Within RPBE, Zn_{Co} in fluorite-type cobalt disilicide (remark: not checked against measurements) is found to have a relaxation volume of 7.9 Å³, a slope of the formation energy with tensile biaxial strain in the (001) plane of -63 meV/% and a slope of the formation energy with tensile strain under uniaxial stress along [100] of -19 meV/%.

Within r2SCAN, Si on Ni's site in B2 NiAl (space group Pm-3m) (remark: not checked against measurements) is found to have a relaxation volume of 4.6 Å³, a slope of the formation energy with tensile biaxial strain in the (001) plane of -37 meV/% and a slope of the formation energy with tensile strain under uniaxial stress along [100] of -11 meV/%.

Within DD-r2SCAN, V_{O} in monoclinic hafnia (in its lowest form at each charge) (remark: not checked against measurements) is found to have a relaxation volume (charge +2, Fermi level at the valence band top) of -0.5 Å³, a relaxation volume (charge +2, Fermi level at the conduction band bottom) of 2.0 Å³, a slope of the formation energy with tensile biaxial strain in the (001) plane (charge +2, Fermi level at the valence band top) of 35 meV/% and a slope of the formation energy with tensile strain under uniaxial stress along [100] (charge +2, Fermi level at the valence band top) of 52 meV/%.

Interstitial As in 3C-SiC (space group F-43m) (in the lowest form on its migration path) was studied in HSE06 (remark: a rival form or path lies close; not checked against measurements), where its relaxation volume (charge +1, Fermi level at the valence band top) equals 27.5 Å³ and its relaxation volume (charge +1, Fermi level at the conduction band bottom) equals 27.1 Å³.